Within r2SCAN meta-GGA, an O atom (bonded to 2 Ga and 1 Zn; 2.80 Å from the defect) at an O vacancy holding one H (charge -1; as H on metal; the missing O was bonded to 3 In and 1 Ga; nearest metals Ga at 2.0 Å, In at 2.2 Å, In at 2.3 Å, In at 2.7 Å and In at 3.0 Å) in reduced-density amorphous InGaZnO4 (ρ = 5.53 g cm⁻³) (remark: such values missed their lab check; a learned potential made the glass; metals trap two of the electrons, and in HSE06 such forms are almost never as stable as charge +1) is found to have a ¹⁷O QCC (C_Q) of 4.91 MHz and a quadrupole asymmetry parameter η of 0.62.